At the rev-vdW-DF2//r2SCAN+rVV10 level, the etch reaction LaCl3(s) + 3 CH3OH(g) → La(OCH3)3(g) + 3 HCl(g) of bulk LaCl3 crystal (P63/m) (remark: only r2SCAN+rVV10 has a lab check's verdict) shows an overall reaction energy per atom removed of 4.73 eV.

At the RPBE//rev-vdW-DF2 level, the reaction AlCl3* → AlCl2* + Cl* on Al/Rh-terminated RhAl(110) precovered with 5.9 Cl per nm² (1.01 nm² cell) (remark: the saddle has no imaginary mode on a rigid slab; the layer rearranges into a higher form than its reference, and a lower one may exist; any barrier to entering the layer is left out) shows an energy of the transition state relative to the gas-phase reactant of 1.01 eV.

According to r2SCAN+rVV10//rev-vdW-DF2, the reaction Ru(CH2CHCHCH2)(CO)3* + O* → Ru(CH2CHCHCH)(CO)3* + OH* on Ru(0001) precovered with 10.1 O per nm² (1.59 nm² cell) (remark: the same calculation in rev-vdW-DF2 missed its lab check on clean surfaces' barriers; the clean surface's cell may differ in width; it binds differently on the clean surface) has an energy of the transition state less that on the clean surface, both relative to the gas of 2.71 eV.

According to r2SCAN molecular dynamics, one impact of a neutral 75 eV Ar atom on uncovered Mo(110) substrate (incident perpendicular to a 0 K slab, targeted 0.1 Å from the uppermost Mo atom, undeflected path passing 0.10 Å from a top Mo atom and 1.47 Å from one 2.1 Å below the top, depths positive below and negative above the uppermost host atom) (remark: one trajectory, not a mean) has a kinetic energy of the projectile (at 22.6 fs) of 11.72 eV, a kinetic energy of the projectile (at 30.3 fs) of 15.97 eV, a kinetic energy of the projectile (at 37.5 fs) of 16.42 eV, a kinetic energy of the projectile (at 44.8 fs) of 16.54 eV and a kinetic energy of the projectile (at 52.1 fs) of 16.55 eV.

At the r2SCAN ΔSCF on r2SCAN+rVV10 geometries level, a surface O atom (bonded to 2 Hf, and to O of the adsorbate; accepting an H bond from O; 0.2 Å below the adsorbate-free surface's top heavy atom) beside adsorbed atomic O on hydroxylated monoclinic HfO2(001) surface (7.6 bridging OH/nm²) (adsorbed at an areal density of 0.95/nm²) (remark: its lab check passed, but had no case like this) shows a core-level O 1s binding energy (from the vacuum level of the adsorbate-free surface, calibrated to one measured line) of 537.32 eV, a core-level O 1s binding-energy shift (relative to the substrate's own line) of 2.02 eV, an initial-state part of the O 1s shift (relative to the substrate's own line) of 1.60 eV and a final-state (screening) part of the O 1s shift (relative to the substrate's own line) of 0.42 eV.

At the rev-vdW-DF2 level, the band of the O-H stretch of OH bonded to Si (the lower in wavenumber of 2 such; one mode per cell) at the reacting site after the step Y-O-H* + HfCl4 → Y-O-HfCl3* + HCl (earlier: YCp3 binds at O-H and loses Cp as CpH, then H2O replaces the grafted group's Cp with OH, releasing CpH (twice)) on hydroxylated (101) face of α-cristobalite SiO2 with 4.9 OH nm⁻² present as single silanols (cell area 1.6 nm²) (remark: not checked against measurements; one OH had gained or lost an atom beforehand, which the equation doesn't show; the product may have lower forms) shows an infrared intensity (per cell, field normal to the surface) of 6.1 km/mol.

According to r2SCAN meta-GGA, a Zn atom (neighbours O at 1.93, 2.02 and 2.02 Å; H at 1.67 Å; nearest metal Zn at 2.70 Å; 1.67 Å from the defect) at an O vacancy holding one H (charge 0; as H on metal; the missing O was bonded to 2 In and 1 Zn; nearest metals Zn at 2.0 Å, In at 2.1 Å, In at 2.6 Å, Zn at 2.8 Å and Zn at 3.0 Å) in amorphous indium zinc oxide with an atomic In:Zn ratio of 1:5 (remark: not checked against measurements; a learned potential made the glass; it may ionize in a larger cell; the isotropic part lacks core polarization; this form is never the stable one in HSE06) has an isotropic ⁶⁷Zn hyperfine coupling of 93.0 MHz, a principal ⁶⁷Zn hyperfine value (smallest in size) of 88.0 MHz, a principal ⁶⁷Zn hyperfine value (middle in size) of 89.0 MHz and a principal ⁶⁷Zn hyperfine value (largest in size) of 102 MHz.

At the r2SCAN+rVV10 level, SrHfO3 (perovskite, 8 f.u.) with In-for-Hf substitution (×1) and interstitial H (×1) (zero-stress geometry in P1, lowest-energy atomic arrangement found, axes chosen so that apc ≤ bpc ≤ cpc) (remark: not checked against measurements; includes local shifts around the defects) shows a mean polar displacement of Hf along a of 0.008 Å, a mean polar displacement of Hf along b of 0.003 Å, a mean polar displacement of Hf along c of 0.018 Å and an ionic polarization from formal charges of 1.9 μC/cm².

At the PBE0-D3(BJ) on r2SCAN+rVV10 geometries level, the reaction S-S + HCl → S-Cl + H-S of one molecule with one S-S bond in a-GeS2 (at a single 2.05 Å bond chosen to give a low transition state, with the attacked S bonded to 1 S and 1 Ge and the departing S bonded to 1 S and 1 Ge at 100° to the bond) (remark: the same calculation in r2SCAN+rVV10 missed its lab check on reaction energies; a learned potential made the glass; the attacked bond doesn't fully break) shows a reaction energy (from the free gas and the empty glass, negative if favourable) of 1.03 eV.

According to DFT-LDA, polar orthorhombic (Pca21) HfO2 with Tb on 6.25% of the cation sites and compensating vacancies on 1.56% of the O sites (stress-free, one quasi-random Hf30Tb2O63 cell, uniform polarization reversal through the tetragonal structure) (remark: not checked against measurements; the tetragonal structure is distorted) has a switching barrier of 61.4 meV per formula unit, an energy of the reversed state relative to the start, with the dopants left in place of 19.2 meV per formula unit and a spontaneous polarization (half the charge switched along c) of 51.7 μC/cm².

According to r2SCAN+rVV10 on rescaled r2SCAN geometries, a neutral boron vacancy (V_B) in niobium diboride (NbB2) (P6/mmm) (B chemical potential set to that of the pure element) (remark: not checked against measurements; the real crystal is probably full of vacancies, unlike this ideal one) has a formation energy of 0.22 eV.

According to r2SCAN meta-GGA, cadmium diffusing by the vacancy mechanism in titanium monocarbide (TiC) (Fm-3m) (replacing carbon, with a carbon-site vacancy as its partner) (remark: not checked against measurements; activation energies built on it missed their lab check) has a migration barrier (in all three dimensions) of 3.20 eV and a top of the highest hop in which the guest moves (above the lowest guest-vacancy pair) of 1.96 eV.

At the harmonic transition-state theory on RPBE//rev-vdW-DF2 level, the reaction Co(CH3C(O)CC(CH3)O)(acac)2* → Co(acac)2* + CH3C(O)CC(CH3)O* on Co/Si-terminated CoSi2(110) (acac: acetylacetonate) (remark: the surface itself rearranges; the barrier may be too low, as DFT didn't follow the whole path; the saddle is mainly another motion than the bond's breaking) shows a log10 of the backward rate constant in s⁻¹ (300 °C, per site at unit coverages) of 5.9.

At the PBEsol ΔSCF on r2SCAN+rVV10 geometries level, a surface O atom (bonded to H and Ge, and to Zr of the adsorbate; 0.1 Å above the adsorbate-free surface's top heavy atom) beside reacted ZrCl4 (split into Cl3HOZr (with OH from the slab, on O) and Cl (on Ge)) on (2×1)-reconstructed Ge(100) surface with one Ge–OH and one Ge–H per dimer, all Ge–OH on the same side of the row (adsorbed at an areal density of 0.78/nm²) (remark: its lab check passed, but had no case like this; other products may be lower) shows a core-level O 1s binding energy (from the vacuum level of the adsorbate-free surface, calibrated to one measured line) of 536.93 eV.

According to HSE06 + a hydrogenic model with r2SCAN's band mass, a silicon dopant on a lead site (Si_Pb) in B1 lead(II) sulfide (remark: spin-orbit coupling matters here, and is left out; this method missed its lab check) has a transition level above valence band (+2/+1) of 0.80 eV, a transition level below conduction band (+2/+1) of 0.00 eV, a transition level above valence band (+1/0) of 0.80 eV and a transition level below conduction band (+1/0) of 0.00 eV.

According to HSE06 hybrid DFT, a pair made of the hydrogen interstitial and a strontium dopant on a hafnium site (H_i–Sr_Hf) in ordered Hf0.5Zr0.5O2 (Pc) (alloy with ordered site occupancies, energetically preferred defect structure taken separately for each charge) (remark: not checked against measurements) has a lowest principal value of the elastic dipole (positive if it expands the crystal) (charge -1, Fermi level at the valence band top) of 15.6 eV, a middle principal value of the elastic dipole (positive if it expands the crystal) (charge -1, Fermi level at the valence band top) of 22.2 eV and a highest principal value of the elastic dipole (positive if it expands the crystal) (charge -1, Fermi level at the valence band top) of 23.1 eV.